DFT results

Formula; Symmetry; Case; Method; Atomic volume [Å^3/atom]
Cd3Zn2Se5 (cadmium zinc selenide); R3m; +0.5% biaxial strain in the (11-20) plane; Stillinger-Weber (force field); 26